DFT results

film of TaN(10-10) (P-62m) on CuGaTe<sub>2</sub>(103)
functional: r2SCAN+rVV10 with HSE06 band edges
remark: this method failed a lab check: a barrier's change between two metals on one substrate
Schottky barrier height for electrons: 0.60 eV
Schottky barrier height for holes: 0.60 eV

Pm-3m PdCu3(100) on I4/mcm Ba3SiO5(001)
functional: r2SCAN+rVV10 with HSE06 band edges
remark: this method failed a lab check: a barrier's change between two metals on one substrate
Schottky barrier height for electrons: 3.29 eV
Schottky barrier height for holes: 1.65 eV

corundum-type In<sub>2</sub>O<sub>3</sub>(01−12) with a Ba(110) overlayer
functional: r2SCAN+rVV10 with HSE06 band edges
Schottky barrier height for electrons: -0.70 eV

Ir(110)/ML WSSe (Se side down) contact
functional: r2SCAN+rVV10 with HSE06 band edges
remark: this method failed a lab check: a barrier's change between two contacts, against spectra
Schottky barrier height for electrons: 1.037 eV
Schottky barrier height for holes: 0.893 eV

film of Ni<sub>3</sub>C(11-23) on FeAs<sub>2</sub>(010)
functional: r2SCAN+rVV10 with HSE06 band edges
remark: this method failed a lab check: a barrier's change between two metals on one substrate
Schottky barrier height for electrons: 0.38 eV
Schottky barrier height for holes: 0.94 eV

monolayer h-BN on WSi2(110)
functional: r2SCAN+rVV10 with HSE06 band edges
Schottky barrier height for electrons: 2.777 eV
Schottky barrier height for holes: 2.843 eV

YSi/GaSb(100) Schottky junction
functional: r2SCAN with HSE06 band edges
remark: this method failed a lab check: a barrier's change between two contacts on one III–V crystal; this method failed a lab check: a barrier's change between two nitrides or other such compounds on Si or Ge
Schottky barrier height for electrons: 0.22 eV
Schottky barrier height for holes: 0.32 eV

NiSi<sub>2</sub>/Si(110) Schottky junction, with segregated Te
functional: r2SCAN with HSE06 band edges
remark: this method failed its lab check
Schottky barrier height for electrons: 0.27 eV
Schottky barrier height for holes: 0.85 eV

Pnma TiSi(001) on Pna21 ZnGeN2(100)
functional: r2SCAN+rVV10 with HSE06 band edges
remark: this method failed a lab check: a barrier's change between two metals on one substrate
Schottky barrier height for electrons: 1.34 eV
Schottky barrier height for holes: 1.93 eV

film of Ni<sub>3</sub>P(110) on ZrCoBi(110)
functional: r2SCAN+rVV10 with HSE06 band edges
remark: this method failed a lab check: a barrier's change between two metals on one substrate
Schottky barrier height for electrons: 0.60 eV
Schottky barrier height for holes: 0.69 eV

YGa<sub>6</sub>/AlSb(001) Schottky junction
functional: r2SCAN with HSE06 band edges
remark: this method failed its lab check
Schottky barrier height for electrons: 0.72 eV
Schottky barrier height for holes: 0.85 eV

TaIr on Ge(001)
functional: r2SCAN with HSE06 band edges
remark: this method failed its lab check
Schottky barrier height for electrons: 0.57 eV
Schottky barrier height for holes: 0.08 eV

TaPd3 on Ge(110)
functional: r2SCAN with HSE06 band edges
remark: this method failed its lab check
Schottky barrier height for electrons: 0.51 eV
Schottky barrier height for holes: 0.14 eV

film of TaSi<sub>2</sub>(0001) on BaCu<sub>2</sub>S<sub>2</sub>(001)
functional: r2SCAN+rVV10 with HSE06 band edges
remark: this method failed a lab check: a barrier's change between two metals on one substrate
Schottky barrier height for electrons: 1.41 eV
Schottky barrier height for holes: 0.62 eV

GaN/a-Nb<sub>0.8</sub>B<sub>0.2</sub>O<sub>2.3</sub> interface
functional: r2SCAN with hybrid band edges
remark: a learned potential made the glass; this method failed a lab check: barrier for electrons
conduction-band offset (Nb<sub>0.8</sub>B<sub>0.2</sub>O<sub>2.3</sub> minus GaN): 0.533 eV

PtAl2 on ZnSe(001)
functional: r2SCAN with HSE06 band edges
remark: this method failed its lab check
Schottky barrier height for electrons: 0.97 eV
Schottky barrier height for holes: 1.32 eV

monolayer ZrS2 on Cr(110)
functional: r2SCAN+rVV10 with HSE06 band edges
remark: the sheet didn't stay whole; this method failed a lab check: a barrier's change between two contacts, against spectra
Schottky barrier height for electrons: 0.669 eV
Schottky barrier height for holes: 1.317 eV

ScPd2Ga on O-terminated diamond(001)
functional: r2SCAN with HSE06 band edges
remark: this method failed its lab check
Schottky barrier height for electrons: 3.34 eV
Schottky barrier height for holes: 1.96 eV

substitutional Sb at the Al(001)/Ge(001) interface, on the Ge site, impurity sheet density 1.55×10¹⁴ cm⁻²
functional: HSE06 hybrid DFT
remark: an idealized interface; the same calculation in r2SCAN failed its lab check
electron injection barrier at the contact: 0.38 eV
SBH for holes: 0.37 eV

HfRh<sub>3</sub>/AlGaN<sub>2</sub>(0001) Schottky junction
functional: r2SCAN with HSE06 band edges
remark: this method failed its lab check
Schottky barrier height for electrons: 1.93 eV
Schottky barrier height for holes: 2.26 eV

Cu(001) on PbWO4(101) (scheelite structure)
functional: r2SCAN+rVV10 with HSE06 band edges
Schottky barrier height for electrons: 1.78 eV

Pm-3m TbMg(100) on I-42d AgAlS2(101)
functional: r2SCAN+rVV10 with HSE06 band edges
remark: this method failed a lab check: a barrier's change between two metals on one substrate; 4f levels left out
Schottky barrier height for electrons: 0.75 eV
Schottky barrier height for holes: 2.44 eV

film of Ta<sub>5</sub>Si<sub>3</sub>(110) on AlF<sub>3</sub>(01-12)
functional: r2SCAN+rVV10 with HSE06 band edges
remark: this method failed a lab check: a barrier's change between two metals on one substrate
Schottky barrier height for electrons: 2.53 eV
Schottky barrier height for holes: 8.22 eV

film of Ti<sub>5</sub>Si<sub>3</sub>(10-10) on ZnTe(110)
functional: r2SCAN+rVV10 with HSE06 band edges
remark: this method failed a lab check: a barrier's change between two metals on one substrate
Schottky barrier height for electrons: 1.03 eV
Schottky barrier height for holes: 1.01 eV